DFT results

trigonal ordered AlAs0.25Sb0.75 (No. 156) by r2SCAN (remark: without LO-TO splitting) -> top zone-centre optical mode 359 1/cm
half-Heusler HfPdSn by HSE06 (remark: without LO-TO splitting) -> top zone-centre optical mode 193 1/cm